a Σ5 (001) coincidence-site-lattice twist boundary decorated with boron in body-centred cubic molybdenum (interstitial, 1.01 solute atoms per nm²) was studied in r2SCAN, where its shortest B-Mo distance equals 2.20 Å, its Bader charge of the B solute equals -1.09 e and its expansion normal to the boundary, relative to the clean one equals 0.06 Å.

An O atom (neighbours Ga at 1.80 Å (which has 4 O), Ga at 1.85 Å (4 O), In at 2.16 Å (6 O); 3.65 Å from the defect) at an O vacancy holding one H (charge +1; as H on metal; the missing O was bonded to 1 In, 1 Ga and 2 Zn; nearest metals Zn at 1.8 Å, In at 2.2 Å, Zn at 2.3 Å, Zn at 3.0 Å and Ga at 3.1 Å) in InGaZnO4 quenched into the amorphous state at 3 K ps⁻¹ was studied in r2SCAN ΔSCF (remark: not checked against measurements; a learned potential made the glass; without the cell's charged background, about 0.2 eV higher per unit of positive charge), where its core-level O 1s binding-energy shift (relative to its element's mean in the defect-free film) equals 0.00 eV.

The reaction O-[C6H11]* + HfCp(NMe2)3 → O-Hf(C5H5)(NMe2)2* + [C6H11]NMe2 (HfCp(NMe2)3 = (cyclopentadienyl)tris(dimethylamido)hafnium) at a full inhibitor layer of 3-hexyne (bound by hexyne + H* → C6H11*; 2.5 per nm²) on amorphous HfO2 surface bearing 6.7 OH groups per nm² (1.19 nm² cell, gas at 10 Pa) was studied in transition-state theory on r2SCAN+rVV10 (remark: not checked against measurements; a higher saddle may lie on the way; an unconfirmed saddle; one patch of a glass that a learned potential made; the separated products may be too high; with estimated vibrations), where its log10 of the net rate per site in s⁻¹, ignoring competing reactions (150 °C) equals -26.1, its log10 of the net rate per site in s⁻¹, ignoring competing reactions (250 °C) equals -22.5 and its log10 of the net rate per site in s⁻¹, ignoring competing reactions (350 °C) equals -20.0.

Y on Si's site in 4H-SiC (P63mc) (4H polytype, charge -1, on the Si site with 4 C at 1.88 to 1.89 Å) was studied in r2SCAN, where its Bader charge of C (mean over 4 atoms 2.2 Å from the defect's centre) equals -2.67 e, its Bader charge of C (one atom 3.0 Å from the defect's centre) equals -2.71 e, its Bader charge of Si (mean over 9 atoms 3.1 Å from the defect's centre) equals 2.75 e and its Bader charge of Si (one atom 3.2 Å from the defect's centre) equals 2.73 e.

Within r2SCAN+rVV10, one He atom in densified a-SiO2 (at one cell's bottleneck, in a ring of 8 Si and 8 O atoms, centred 1.96 Å from the nearest atom of the undisturbed glass, closest contact He to O 2.23 Å, at the transition state) (remark: the glass is a bond-switching model) is found to have a harmonic wavenumber of the guest with the glass held still (highest mode) of 510 cm-1 and a harmonic wavenumber of the guest with the glass held still (2nd highest mode) of 260 cm-1.

w-GaN:(Be,O) with Be substituting 4.17% of cations and O substituting 4.17% of anions (stress-free, one quasi-random Ga46Be2N46O2 cell) was studied in r2SCAN (remark: not checked against measurements), where its electromechanical coupling kt² equals 1.6 %.

the removal of one hydrogen atom from an isolated MoH2F2 molecule to leave MoHF2 was studied in CCSD(T)//ωB97X-D3(BJ) (remark: not checked against measurements; a ground state's spin is unsure), where its bond dissociation energy at 0 K equals 2.56 eV.

The recoil ejection of SiCl3 from the surface of H/Si(111) (initially one H atop each surface Si) with 5.2 × 10¹⁴ cm⁻² of added HCl (kick along the outward normal to the group SiCl3 as a whole, which has 1 Si-Si bond to the surface and whose Si lies 1.72 Å below the highest atom, 1.15 nm² cell at 0 K, one trajectory after a recoil of 6.102 eV) was studied in r2SCAN molecular dynamics, where its kinetic energy of the SiCl3 along the normal (at 185.59 fs) equals 0.56 eV.

Al(acac)(CH₃)₂ on the Al/Rh-terminated RhAl(110) surface (acac: acetylacetonate) was studied in detailed balance with unit sticking on r2SCAN+rVV10//rev-vdW-DF2 (remark: the same calculation in rev-vdW-DF2 missed its lab check on binding energies), where its log10 of the desorption rate constant in s⁻¹ (200 °C) equals 1.6, its log10 of the desorption rate constant in s⁻¹ (300 °C) equals 5.1 and its log10 of the desorption rate constant in s⁻¹ (400 °C) equals 7.4.

Within r2SCAN+rVV10, a self-standing CeO2(100) film of 5 cationic layers derived from the bulk Fm-3m fluorite structure (bare) (remark: not checked against measurements) is found to have a mean bond length of O bound to 2 cations (at the surface) of 2.17 Å, a mean Bader charge of O bound to 2 cations (at the surface) of -1.12 e, a mean bond length of O bound to 4 cations (at the surface) of 2.37 Å and a mean Bader charge of O bound to 4 cations (at the surface) of -1.22 e.

N-doped Σ13 (510)[001] symmetric tilt grain boundary in fcc Cu (one solute atom per 0.98 nm²) was studied in RPBE (remark: only its sign in r2SCAN was checked against measurements), where its Rice-Wang change in the work of separation per solute atom (negative if embrittling) (solute left where the cleavage finds it) equals -0.50 eV.

gaseous chd (name: 1,3-cyclohexadiene) was studied in PBE0-D3(BJ)//ωB97X-D3(BJ), where its vertical ionization energy equals 8.10 eV and its adiabatic ionization energy equals 7.80 eV.

Within r2SCAN on r2SCAN+rVV10 geometries, a Si atom (bonded to 4 F, and to O of the surface) of intact adsorbed SiF4 on (0001)-oriented α-Al2O3 with its surface hydroxylated to 15.3 bridging OH per nm² (coverage 0.73 per nm²) (remark: a bond of the surface opens) is found to have a Bader charge of Si (ground state) of 3.27 e, a Bader charge of Si (with the core hole, counting its charge) of 3.55 e and an adsorbate's gain of Bader electrons with the core hole (which overstates the charge transfer) of 0.25.

Within r2SCAN+rVV10, wurtzite Ga0.75Sc0.25N with 12.5% B on the cation sublattice (stress-free, one quasi-random Ga30Sc12B6N48 cell) is found to have a volume per cation site of 22.69 Å³, a c/a ratio of 1.551 and a mean internal parameter u of 0.3844.

An O atom (bonded to 3 In and 1 Ga; 2.42 Å from the defect) at an O vacancy (charge +2; the missing O was bonded to 3 In; nearest metals In at 2.1 Å, In at 2.2 Å, In at 2.3 Å, In at 3.2 Å and In at 3.3 Å) in amorphous In-Ga-Zn-O (In:Ga:Zn = 3:1:1) was studied in r2SCAN (remark: not checked against measurements; a learned potential made the glass; without the cell's charged background, about 0.2 eV higher per unit of positive charge; with the core hole its sign may differ), where its initial-state O 1s binding-energy shift (relative to its element's mean in the defect-free film) equals 0.72 eV and its initial-state O 1s binding-energy shift (relative to the same atom without the defect) equals 0.69 eV.

the cyclic surface species cyclo[CH(SiH3)CHCHCHCH] on the mixed nickel/silicon-terminated NiSi(111) face was studied in detailed balance with unit sticking on rev-vdW-DF2 (remark: this method missed its lab check on binding energies), where its log10 of the desorption rate constant in s⁻¹ (200 °C) equals 0.4, its log10 of the desorption rate constant in s⁻¹ (300 °C) equals 3.7 and its log10 of the desorption rate constant in s⁻¹ (400 °C) equals 6.0.

bond scission in Mo(OH)Cl4* to give MoCl4* and OH* on a β-Mo2N(001) slab terminated by Mo and N atoms was studied in r2SCAN+rVV10//rev-vdW-DF2 (remark: the same calculation in rev-vdW-DF2 missed its lab check; may include the slab's own magnetism), where its activation barrier from the adsorbed reactant equals 0.97 eV.

wurtzite AlN with Be on 18.8% of the cation sites and compensating vacancies on 6.25% of the N sites (stress-free, one quasi-random Al39Be9N45 cell, single domain) was studied in r2SCAN (remark: the same calculation in r2SCAN+rVV10 missed its lab check), where its piezoelectric constant d33 equals 5.5 pm/V, its piezoelectric constant d31 equals -2.2 pm/V, its piezoelectric constant d15 equals -2.1 pm/V and its piezoelectric constant d33,f of a clamped film (along c) equals 4.12 pm/V.

An O atom (bonded to 2 In and 1 Zn at 1.94 to 2.16 Å) in a-In-Zn-O (cation ratio In:Zn = 1:3) (defect-free, quenched sample 2) was studied in r2SCAN (remark: such values missed their lab check; a learned potential made the glass), where its quadrupole coupling C_Q of ¹⁷O equals 4.49 MHz and its field-gradient asymmetry η equals 0.55.

interfacial O at coincident Rh(111)/TiN(001) (one solute atom per 1.00 nm², matched at 16:11 surface cells, rotated by 4.3°, TiN strained by 2.4% and -0.8%) was studied in r2SCAN (remark: not checked against measurements; an idealized interface, with no sites tried inside the TiN; the host has moments that may be an artifact), where its free-surface segregation energy from an interstitial site in bulk Rh (negative if bound) (solute on the TiN fracture surface) equals -4.16 eV.

Within r2SCAN+rVV10, the polar Pca2₁ phase of HfO2 with 3.12 cat.% Ba and compensating vacancies on 1.56% of O sites ((001) film at -3% biaxial strain, one quasi-random Hf31BaO63 cell, uniform polarization reversal with the polar and spacer layers swapping roles) (remark: this method missed its lab check; real films switch at far lower fields) is found to have an intrinsic coercive field from the path's steepest slope (forward) of 19.2 MV/cm and an intrinsic coercive field from the path's steepest slope (backward) of 16.0 MV/cm.

Within harmonic transition-state theory on r2SCAN+rVV10//rev-vdW-DF2, the reaction SiF3I* → SiF3* + I* on Si-terminated TaSi2(10-12) (remark: the same calculation in rev-vdW-DF2 missed its lab check on barriers; the surface itself rearranges) is found to have a log10 of the backward rate constant in s⁻¹ (300 °C, per site at unit coverages) of -1.6.

Within ωB97M-V//ωB97X-D3(BJ), the abstraction reaction In(CH3)3 + Cl → In(CH2)(CH3)2 + HCl in the gas phase is found to have a Eckart tunneling factor at the highest transition state (100 °C) of 1, a Eckart tunneling factor at the highest transition state (200 °C) of 1, a Eckart tunneling factor at the highest transition state (300 °C) of 1 and a Eckart tunneling factor at the highest transition state (400 °C) of 1.

An O atom (neighbours Zn at 1.88 Å (which has 3 O), Zn at 1.95 Å (4 O), Zn at 1.97 Å (4 O); 2.62 Å from the defect) at interstitial H (charge 0; as H on metal; nearest metals Zn at 1.7 Å, Zn at 1.7 Å, Zn at 2.4 Å, Zn at 2.5 Å and Zn at 2.9 Å) in amorphous In-Zn oxide (In:Zn = 1:5) was studied in r2SCAN (remark: a learned potential made the glass; the structure isn't a minimum in HSE06; this form is never the stable one in HSE06), where its net s spin on the atom (in its PAW sphere) equals 0.002 electrons and its net p spin on the atom (in its PAW sphere) equals 0.083 electrons.